DFT results

Q: What does RPBE//PBE0-D3(BJ) give for the gas-phase reaction Ta(N(CH3)2)5 → Ta(N(CH3)2)4 + N(CH3)2 (remark: not checked against measurements)?
A: The enthalpy of reaction at 298 K is 186.2 kJ/mol.

Q: What does r²SCAN-D4//ωB97X-D3(BJ) give for the gas-phase reaction Hf(CH3)2Cp2 + SiH3OH → Hf(OSiH3)(CH3)2Cp + CpH (second reactant: a molecular model of a lone silanol, in its smallest model; surface modeled: silica) (remark: not checked against measurements)?
A: The ΔH_rxn at 298 K is -13.6 kJ/mol.

Q: What does ωB97M-V//ωB97X-D3(BJ) give for the abstraction reaction RuCl2(CO)3 + SiH3 → RuCl(CO)3 + SiH3Cl in the gas phase (remark: this method missed its lab check on transition metals' reaction enthalpies)?
A: The ΔH_rxn at 298 K is -177.3 kJ/mol, the Gibbs free energy of reaction at 100 °C and 1 bar is -180.1 kJ/mol, the Gibbs free energy of reaction at 200 °C and 1 bar is -180.7 kJ/mol, the Gibbs free energy of reaction at 300 °C and 1 bar is -181.3 kJ/mol and the Gibbs free energy of reaction at 400 °C and 1 bar is -181.8 kJ/mol.

Q: What does ωB97M(2)//PBE0-D3(BJ) give for the gas-phase reaction SiHMe(OEt)2 + NH3 → SiHMe(NH2)(OEt) + EtOH (remark: not checked against measurements)?
A: The enthalpy of reaction at 298 K is 48.2 kJ/mol.

Task: estimate the r²SCAN-D4//PBE0-D3(BJ) result for the gas-phase reaction Si(CH3)3(OCH(CH2N(CH3)2)(CH3)) → Si(CH3)3(OCH(CH2NCH3)(CH3)) + CH3 (remark: not checked against measurements).
Answer: enthalpy of reaction at 298 K 284.2 kJ/mol

Q: What does r²SCAN-D4//PBE0-D3(BJ) give for the gas-phase reaction Al(CH3CH(CH3)O)(CH3)2 → Al(CH3)2 + CH3CH(CH3)O (remark: not checked against measurements)?
A: The enthalpy of reaction at 298 K is 464.3 kJ/mol.

Task: estimate the PW6B95-D3(BJ)//ωB97X-D3(BJ) result for the gas-phase oxidative addition Ru(C2H5)Cp(CO) + H2 → RuH2(C2H5)Cp(CO) (remark: the same calculation in ωB97M-V missed its lab check on transition metals' reaction enthalpies; a species has a lower, rearranged form).
Answer: ΔH_rxn at 298 K -13.1 kJ/mol

Task: estimate the PBE0-D3(BJ)//ωB97X-D3(BJ) result for the gas-phase addition of SiH2Cl2 to MoO2I2 to form MoO(SiH2ClO)ClI2 (remark: not checked against measurements).
Answer: ΔH_rxn at 298 K -20.1 kJ/mol

Task: estimate the r²SCAN-D4//ωB97X-D3(BJ) result for the reaction Pt(CH2CHCH2)2(g) + SiH4(g) → Pt(CH2CHCH2)(SiH3)(g) + CH3CHCH2(g) (remark: not checked against measurements).
Answer: ΔH_rxn at 298 K 55.8 kJ/mol

Q: What does ωB97M(2)//PBE0-D3(BJ) give for the gas-phase reaction Ir(C5Me5)(CO)2 + H2 → IrH(CO)2 + C5Me5H (remark: not checked against measurements)?
A: The enthalpy of reaction at 298 K is 250.6 kJ/mol.

Q: What does PBE0-D3(BJ) give for the gas-phase reaction InH2(NMe2) → InH3 + MeN=CH2 (remark: not checked against measurements)?
A: The enthalpy of reaction at 298 K is 120.8 kJ/mol and the entropy of reaction, ΔS_rxn (T = 298 K, P = 1 bar) is 151 J/(mol K).

Task: estimate the PW6B95-D3(BJ)//ωB97X-D3(BJ) result for the gas-phase abstraction Cu(acac)2 + H → Cu(CH3C(O)CHC(CH2)O)(acac) + H2 (acac: acetylacetonate) (remark: the same calculation in ωB97M-V missed its lab check on transition metals' reaction enthalpies).
Answer: ΔH_rxn at 298 K -42.9 kJ/mol

Q: What does ωB97M(2)//PBE0-D3(BJ) give for the gas-phase reaction ZnMe(NiPr2) → ZnHMe + iPrN=CMe2 (remark: not checked against measurements)?
A: The enthalpy of reaction at 298 K is 98.6 kJ/mol.

Q: What does r²SCAN+rVV10//PBE0-D3(BJ) give for the gas-phase reaction Rh(acac)3 → Rh(acac)2(CH3) + CH3C(O)CHCO (acac: acetylacetonate) (remark: not checked against measurements)?
A: The enthalpy of reaction at 298 K is 213.6 kJ/mol.

Task: estimate the ωB97M(2)//PBE0-D3(BJ) result for the gas-phase reaction Pt(MeCp)Me3 + H2O → Pt(MeCp)Me2(OH) + CH4 (remark: not checked against measurements).
Answer: enthalpy of reaction at 298 K 29.4 kJ/mol

Q: What does PBE0-D3(BJ) give for the gas-phase reaction SiHCl3 + NH3 → SiHCl2(NH2) + HCl?
A: The enthalpy of reaction at 298 K is 24.4 kJ/mol and the entropy of reaction, ΔS_rxn (T = 298 K, P = 1 bar) is 14 J/(mol K).

Task: estimate the ωB97M(2)//PBE0-D3(BJ) result for the gas-phase reaction Zr(nPr)4 → ZrH(nPr)3 + propene (remark: not checked against measurements).
Answer: enthalpy of reaction at 298 K 112.6 kJ/mol

Task: estimate the r²SCAN-D4//PBE0-D3(BJ) result for the gas-phase reaction SiMe3(OMe) + HF → SiMe3F + MeOH (remark: not checked against measurements).
Answer: enthalpy of reaction at 298 K -48.6 kJ/mol

Task: estimate the CCSD(T)//ωB97X-D3(BJ) result for the gas-phase oxidative-addition pathway from Ir(CH2CHCH2)(CO)2 + HCl to IrH(CH2CHCH2)Cl(CO)2 (remark: the same calculation in ωB97M-V missed its lab check on transition metals' reaction enthalpies; the path may end in a higher isomer of the product).
Answer: ΔH_rxn at 298 K -77.0 kJ/mol

Task: estimate the r²SCAN-D4//PBE0-D3(BJ) result for the gas-phase reaction Mo(NMe2)6 + H2O → Mo(NMe2)5(OH) + HNMe2 (remark: not checked against measurements).
Answer: enthalpy of reaction at 298 K -21.3 kJ/mol

Q: What does optB88-vdW//PBE0-D3(BJ) give for the gas-phase reaction HfCpCl3 → HfCpCl2 + Cl (remark: not checked against measurements)?
A: The enthalpy of reaction at 298 K is 483.7 kJ/mol.

Q: What does ωB97M(2)//PBE0-D3(BJ) give for the gas-phase reaction Hf(NHtBu)4 → Hf(NH2)(NHtBu)3 + Me2C=CH2 (remark: not checked against measurements)?
A: The enthalpy of reaction at 298 K is 71.8 kJ/mol.

Q: What does PBE0-D3(BJ) give for the gas-phase reaction SiHMe3 + NH3 → SiHMe2(NH2) + CH4?
A: The enthalpy of reaction at 298 K is -51.3 kJ/mol and the entropy of reaction, ΔS_rxn (T = 298 K, P = 1 bar) is 1 J/(mol K).

Q: What does PW6B95-D3(BJ)//ωB97X-D3(BJ) give for the metathesis reaction BCl3 + SiH2Cl2 → BHCl2 + SiHCl3 in the gas phase (remark: not checked against measurements)?
A: The ΔH_rxn at 298 K is -20.4 kJ/mol.

Task: estimate the RPBE//PBE0-D3(BJ) result for the gas-phase reaction Sc(Me-amd)3 → Sc(CH3NC(CH2)NCH3)(Me-amd) + HMe-amd (HMe-amd: N,N'-dimethylacetamidine, Me-amd: N,N'-dimethylacetamidinate) (remark: not checked against measurements).
Answer: enthalpy of reaction at 298 K 203.4 kJ/mol

Task: estimate the ωB97M-V//ωB97X-D3(BJ) result for the reaction RuCl4(g) + SiH4(g) → Ru(SiH3)Cl3(g) + HCl(g) (remark: not checked against measurements; a ground state's spin is unsure; a species has a lower, rearranged form).
Answer: ΔH_rxn at 298 K -48.8 kJ/mol, Gibbs free energy of reaction at 100 °C and 1 bar -59.7 kJ/mol, Gibbs free energy of reaction at 200 °C and 1 bar -62.9 kJ/mol, Gibbs free energy of reaction at 300 °C and 1 bar -66.3 kJ/mol and Gibbs free energy of reaction at 400 °C and 1 bar -69.9 kJ/mol

Q: What does PBE0-D3(BJ)//ωB97X-D3(BJ) give for the gas-phase oxidative addition Ir(acac)(cod) + HI → IrH(acac)(cod)I (acac: acetylacetonate, cod: 1,5-cyclooctadiene) (remark: the same calculation in ωB97M-V missed its lab check on transition metals' reaction enthalpies)?
A: The ΔH_rxn at 298 K is -88.9 kJ/mol.

Task: estimate the r²SCAN-D4//ωB97X-D3(BJ) result for the gas-phase protolysis Mo(CH2CHCH2)Cp(CO)2 + HCl → MoCpCl(CO)2 + CH3CHCH2 (remark: the same calculation in ωB97M-V missed its lab check on transition metals' reaction enthalpies).
Answer: ΔH_rxn at 298 K 18.1 kJ/mol

Task: estimate the PW6B95-D3(BJ)//ωB97X-D3(BJ) result for the gas-phase reaction MoOF4 + Si(NH2)(OSiH3)3 → MoO(NHSi(OSiH3)3)F3 + HF (second reactant: a molecular model of an amino group on oxide; surface modeled: silicon oxynitride) (remark: not checked against measurements; the new group bends back onto the metal, which a surface may not allow).
Answer: ΔH_rxn at 298 K 1.6 kJ/mol

Task: estimate the r²SCAN-D4//ωB97X-D3(BJ) result for the gas-phase abstraction Pt(MeCp)(CH3)3 + H → Pt(cyclo[C(CH2)CHCHCHCH])(CH3)3 + H2 (remark: the same calculation in ωB97M-V missed its lab check on transition metals' reaction enthalpies).
Answer: ΔH_rxn at 298 K -68.0 kJ/mol

Task: estimate the ωB97M-V//PBE0-D3(BJ) result for the gas-phase reaction Ta(NtBu)(NEtMe)3 + SiH4 → Ta(NtBu)H(NEtMe)2 + SiH3(NEtMe) (remark: not checked against measurements).
Answer: enthalpy of reaction at 298 K 47.3 kJ/mol, Gibbs free energy change of the reaction at 298 K and 1 bar 31 kJ/mol, Gibbs free energy change of the reaction at 500 K and 1 bar 18 kJ/mol and Gibbs free energy change of the reaction at 700 K and 1 bar 6 kJ/mol

Q: What does ωB97M-V//ωB97X-D3(BJ) give for the gas-phase oxidative addition Ru(dmbd)(CO)2 + CH3OH → RuH(CH3O)(dmbd)(CO)2 (dmbd: 2,3-dimethylbutadiene) (remark: this method missed its lab check on transition metals' reaction enthalpies; a species has a lower, rearranged form; the path may end in a higher isomer of the product)?
A: The ΔH_rxn at 298 K is 5.2 kJ/mol, the Gibbs free energy of reaction at 100 °C and 1 bar is 71.0 kJ/mol, the Gibbs free energy of reaction at 200 °C and 1 bar is 88.7 kJ/mol, the Gibbs free energy of reaction at 300 °C and 1 bar is 106.2 kJ/mol and the Gibbs free energy of reaction at 400 °C and 1 bar is 123.4 kJ/mol.